- single Sr atom on suspended single-layer GaSe with one V_Se in the top face, where it lands from above, in a periodic sheet of 63 atoms: HSE06+rVV10 on r2SCAN+rVV10 geometries HOMO energy relative to the vacuum level on the atom's side -4.56 eV, E$_{LUMO}$ vs. vacuum level on the side with the atom -2.87 eV